First-principles data

crystal, space group, system, experiment, theory, result
GaSbTeO6, P312, -, -, DFT-r2SCAN, lowest zone-center optical phonon frequency (negative if imaginary) 39.93 cm-1
monoclinic ordered Mo₀.₂₅W₀.₇₅O₃, Pm, "ε_biax = +1.6% in the (001) plane, all other strains zero", -, DFT-r2SCAN, lowest zone-center optical phonon frequency (negative if imaginary) -185.9 cm-1
orthorhombic TaW₂Mo, Immm, pressurized to 4 GPa, -, HISS, lowest zone-center optical phonon frequency (negative if imaginary) 164.5 cm-1
VNi2Si2, I4/mmm, on the lattice of TaNi2Si2, -, DFT-r2SCAN, lowest zone-center optical phonon frequency (negative if imaginary) 137.2 cm-1
rhombohedral LaScO₂, R-3m, pressurized to 12 GPa, -, HISS, lowest zone-center optical phonon frequency (negative if imaginary) 146.0 cm-1
MgPb3Sn2S6, P3m1, on the lattice of MgPb3Sn2Se6, -, DFT-r2SCAN, lowest zone-center optical phonon frequency (negative if imaginary) -32.88 cm-1
tetragonal LaCr₂Si₂C, P4/mmm, uniaxially strained by -1% along [001], -, DFT-HSE06, lowest zone-center optical phonon frequency (negative if imaginary) 170.9 cm-1
rhombohedral ScAuF₆, R-3, -, -, SevenNet-l3i5 (machine-learned potential), lowest zone-center optical phonon frequency (negative if imaginary) -84.33 cm-1
orthorhombic B₄PAsSb₂, Pmm2, pressurized to 2 GPa, -, DFT-PBEsol, lowest zone-center optical phonon frequency (negative if imaginary) 108.1 cm-1
orthorhombic WCuAl, Imma, -, -, DFT-PBEsol, lowest zone-center optical phonon frequency (negative if imaginary) 109.1 cm-1; EPC constant λ 0.258; electron mean free path (EMFP) at 300 K 7.643 nm
tetragonal HfZnBi, I4/mmm, -, -, PET-OMat-S (machine-learned potential), lowest zone-center optical phonon frequency (negative if imaginary) 57.34 cm-1
ferroelectric orthorhombic HfO₂, -, -, -, DFT-HSE06, lowest zone-center optical phonon frequency (negative if imaginary) 122.8 cm-1
hexagonal PtAg₂Cu₃, P-6m2, -, -, DFT-PBEsol, lowest zone-center optical phonon frequency (negative if imaginary) 41.06 cm-1
tetragonal Y₄FeRuNi₂, I4/mmm, (110) plane strained biaxially by -0.75%, -, PET-OMat-S (machine-learned potential), lowest zone-center optical phonon frequency (negative if imaginary) 80.93 cm-1
Cu2GeS3, Imm2, -, "Cu2GeS3 (high-temperature modification, F-43m): thermal conductivity 1.2 W/(m K) (sample with excess chalcogen)", DFT-r2SCAN, "lowest zone-center optical phonon frequency (negative if imaginary) 68.53 cm-1; κ_l,avg (300 K) 6.520 W/mK; directionally averaged lattice thermal conductivity at 300 K without isotope scattering 6.576 W/mK"
tetragonal ordered Sc₀.₂₅Ga₀.₂₅Al₀.₅N, P-42m, (001) plane strained biaxially by +0.5%, -, DFT-r2SCAN, "lowest zone-center optical phonon frequency (negative if imaginary) 223.2 cm-1; κ_l,avg (300 K) 70.24 W/mK; phonon thermal conductivity perpendicular to the c-axis at 300 K 71.61 W/mK; c-axis lattice thermal conductivity at 300 K 67.51 W/mK; directionally averaged lattice thermal conductivity at 300 K without isotope scattering 71.94 W/mK"
hexagonal BaPbSe₂, P6₃/mmc, -, -, DFT-r2SCAN, lowest zone-center optical phonon frequency (negative if imaginary) 27.35 cm-1
tetragonal SrMgZrPt₂, I-4m2, -, -, vdW-DF2, lowest zone-center optical phonon frequency (negative if imaginary) 80.15 cm-1
tetragonal ordered Sr₅Mg₀.₅Cd₀.₅, I4/mmm, keeping the Ca₁₀MgCd lattice, -, MACE-MPA-0 (machine-learned potential), lowest zone-center optical phonon frequency (negative if imaginary) 44.01 cm-1
monoclinic SrAs₃, C2/m, keeping the SrP₃ lattice, -, DFT-r2SCAN, lowest zone-center optical phonon frequency (negative if imaginary) 49.17 cm-1
Ru3NiSi2, P-4m2, -, -, PET-OMat-S (machine-learned potential), lowest zone-center optical phonon frequency (negative if imaginary) 124.9 cm-1
Zn3S2Se, Pmn21, -, -, DFT-r2SCAN, "lowest zone-center optical phonon frequency (negative if imaginary) 53.80 cm-1; κ_l,avg (300 K) 15.79 W/mK; directionally averaged lattice thermal conductivity at 300 K without isotope scattering 16.51 W/mK"
tetragonal ordered Cd₀.₂₅Zn₀.₇₅O, P-4m2, uniaxially strained by -1% along [001], -, DFT-PBEsol, lowest zone-center optical phonon frequency (negative if imaginary) 63.85 cm-1
trigonal Pt₃Se₄Te₂, P3m1, pressurized to 2 GPa, -, rVV10, lowest zone-center optical phonon frequency (negative if imaginary) 34.47 cm-1
rhombohedral Sc₂Ru₃Ni, R-3m, -, -, PET-OMat-S (machine-learned potential), lowest zone-center optical phonon frequency (negative if imaginary) 102.5 cm-1
orthorhombic TiNb₂Al₉, Fmmm, pressurized to 5 GPa, -, PET-OMat-S (machine-learned potential), lowest zone-center optical phonon frequency (negative if imaginary) 126.5 cm-1
trigonal ordered GaSe₀.₅S₀.₅, P3m1, uniaxially strained by +1% along [1-100], -, r²SCAN+D3(BJ), lowest zone-center optical phonon frequency (negative if imaginary) 19.81 cm-1
orthorhombic ordered Ga₂S₂Te₀.₅Se₀.₅, Imm2, -, -, DFT-r2SCAN, lowest zone-center optical phonon frequency (negative if imaginary) 54.10 cm-1; mean electronic dielectric constant ε_∞ 5.387; mean long-wavelength refractive index 2.321
orthorhombic Ta₃CN₂, Amm2, -, -, DFT-r2SCAN, lowest zone-center optical phonon frequency (negative if imaginary) 131.3 cm-1
trigonal ordered TlGaS₁.₅Te₀.₅, P3m1, -, -, DFT (LDA), lowest zone-center optical phonon frequency (negative if imaginary) 14.82 cm-1
FrScTe2, P63/mmc, -, -, DFT-r2SCAN, lowest zone-center optical phonon frequency (negative if imaginary) 30.31 cm-1
tetragonal SrZn₂P₄, I4/mmm, -, -, PET-MAD-S 1.6 (machine-learned potential), lowest zone-center optical phonon frequency (negative if imaginary) -252.5 cm-1